DFT-r2SCAN run on amorphous multicomponent oxide with In, Ga and Zn cations in a mole ratio of 4:2:3, O atom (bonded to 3 In and 1 Zn at 1.91 to 2.25 Å), sample 6, generated by quenching, no defect introduced (remark: such values missed their lab check; a learned potential made the glass) finished: C_Q (e²qQ/h) of ¹⁷O = 1.93 MHz, EFG asymmetry parameter η = 0.78